Calculations on BeCd2ZnSe4 in R3m with r2SCAN meta-GGA (remark: doubtful) yield a lattice thermal conductivity κL along c at 300 K of 1.958 W/mK.

Calculations on GaAl5PAs5 in P3m1 ((0001) biaxial strain, ε = +1.2%) with GW (G0W0@r²SCAN) yield a computed band-gap energy of 2.2 eV.

With DFT (PBEsol), we obtain for Pb2LaNbO6 in I4/m a computed lowest direct band-gap energy E_dir of 1.836 eV.

Calculations on La3ScSe4O4 in C2 with MACE-MPA-0 (machine-learned potential) yield a G_Hill of 30.81 GPa, a Hill-averaged Young's modulus of 82.06 GPa, a maximum phonon frequency at Γ (simulation cell) of 478.5 cm^-1, a VRH Poisson's ratio of 0.332, a longitudinal sound velocity vl (polycrystalline) of 4.550 km s⁻¹ and a transverse acoustic velocity vT in polycrystalline form of 2.283 km s⁻¹.

Calculations on InGa3Te2S2 in P3m1 (at 6 GPa) with HSE06+D3(BJ) yield a computed lowest direct band-gap energy E_dir of 0.793 eV.

With N12, we obtain for CaYZn4 in F-43m a heat of formation of -0.3 eV atom⁻¹.

Calculations on Nb4Ta3TiSi4 in C2/m with r2SCAN meta-GGA yield a D(E) averaged from about 0.4 eV below to about 0.4 eV above EF of 0.518 states/eV per atom and a maximum phonon frequency at Γ (simulation cell) of 400.9 cm^-1.

Calculations on CdSnSb2 in I-42d with PET-OMAD-S (machine-learned potential) yield a K0 of 45 GPa.